Computed values

KAlTe2 in Immm | AM05 | harmonic mean of the directional hole effective masses 0.777 m_e